DFT (r2SCAN) gives Y₂Ba₂O₅ in C2/m (T/K = 600) a cubic force at classical thermal amplitudes (% of harmonic) of 20, a four-phonon scattering as a percentage of all scattering of heat-carrying phonons of 10 and a 100 × κC/(κP + κC) of 19.
r2SCAN+U predicts that Co₂ZnSbO₆ in P1 (T/K = 300) has a lattice thermal conductivity of 6.2 W/(m·K), an isotopically pure lattice thermal conductivity of 6.3 W/(m·K), a phonon thermal conductivity for a grain size of 100 nm of 4.2 W/(m·K), a thermal diffusivity of the lattice of 2.1 mm²/s, a volumetric specific heat at constant volume of 3.01 MJ/(m³ K) and a specific-heat-weighted anharmonic phonon linewidth in percent of frequency of 2.0.
DFT (r2SCAN) gives AgBiS₂ (silver bismuth sulfide) in R3̄m a static relative permittivity of 88.2.
DFT (r2SCAN) predicts that YbBaSi₄N₇ in P6₃mc has a ΔEf of -1.41 eV/atom.
r2SCAN+rVV10 predicts that AgIn3Sb2Te2 in P-4m2 has a percentage lattice strain Δa/a at 1% volume dilatation of 0.33 and a linear strain along c (%) per 1% increase in volume of 0.34.
r2SCAN+U+rVV10 and HSE06 gives CoNSe in C2/m a maximum polar-mode LO frequency ωLO of 264 cm-1.
DFT (r2SCAN) gives Ti₃CuLa₂O₁₀ in I4̄m2 (remark: has imaginary modes) a most negative phonon frequency of -196 cm-1, a maximum phonon frequency of 886 cm-1 and an ωLO,max at Γ of 813 cm-1.
DFT (r2SCAN) gives scheelite LuNbO4 in I41/a a shortest Nb–O bond length of 1.88 Å and a shortest Lu–O bond length of 2.29 Å.